DFT results

interstitial O diffusion along the Σ3 (112)[1-10] symmetric tilt boundary of CsCl-type RuAl
functional: RPBE
remark: not checked against measurements
segregation energy relative to the same defect in bulk RuAl (negative = favourable): -0.61 eV